DFT results

When the reaction SiPh(OMe)3 → SiPh(OMe)2* + OMe* (with one of the surface's OH pulled off it and onto the Si, so that the unit has no bond to the surface; SiPh(OMe)3 = trimethoxy(phenyl)silane) on amorphous Al2O3 with 7.2 OH per nm² (2.22 nm² cell) is calculated with r2SCAN+rVV10 (remark: one patch of a glass that a learned potential made; the slab has a lower form), the q_Bader of the reacting Al atom at the transition state is 2.59 e and the q_Bader of the reacting Si atom at the transition state is 3.24 e. We ran r2SCAN+rVV10 on the reaction [C4H9S]* + HfCl4 → Cl* + [C4H9S]HfCl3 at a full inhibitor layer of butanethiol (bound by BuSH → C4H9S* + ½ H2; 6.5 per nm²) on pristine NiAl(110) (surface cell area 0.92 nm²) (remark: an inhibitor lifts off the surface, over an unknown barrier; an unconfirmed saddle) and found that its q_Bader of the reacting Al atom at the transition state is 1.97 e, its q_Bader of the reacting S atom at the transition state is -0.57 e, its q_Bader of the reacting Hf atom at the transition state is 2.32 e and its q_Bader of the reacting Cl atom at the transition state is -0.81 e. When the reaction AlCl3 → AlCl* + Cl* + Cl* at a full inhibitor layer of aniline (bound by aniline → C6H6N* + ½ H2; 2.6 per nm²), less one molecule per cell, on bare Mo(110) (1.54 nm² cell) is calculated with r2SCAN+rVV10, the q_Bader of the reacting Al atom at the transition state is 1.70 e and the q_Bader of the reacting Cl atom at the transition state is -0.79 e. When the reaction AlEt3 → AlEt2* + Et* (AlEt3 = triethylaluminium) at a full inhibitor layer of butanethiol (bound by BuSH → C4H9S* + ½ H2; 5.7 per nm²), less one molecule per cell, on clean Ru(0001) (surface cell area 1.57 nm²) is calculated with r2SCAN+rVV10, the q_Bader of the reacting Al atom at the transition state is 2.13 e and the q_Bader of the reacting C atom at the transition state is -0.36 e.